{"formula": "cubic La6CoRuIn2", "sg": "Fm-3m", "xc": "r2SCAN meta-GGA", "electrons per atom (filled shells, Ru 4d)": 7.3, "band centre from the Fermi level (filled shells, Ru 4d) [eV]": -2.86, "electrons per atom (filled shells, In 5s)": 1.3, "band centre from the Fermi level (filled shells, In 5s) [eV]": -4.82, "electrons per atom (filled shells, In 5p)": 2.4, "band centre from the Fermi level (filled shells, In 5p) [eV]": -0.81}
{"formula": "CaCo2P2", "sg": "I4/mmm", "xc": "r2SCAN meta-GGA", "colour CIELAB (L*)": 73, "colour CIELAB (a*)": -1, "colour CIELAB (b*)": 5, "colour CIELAB (C*)": 5}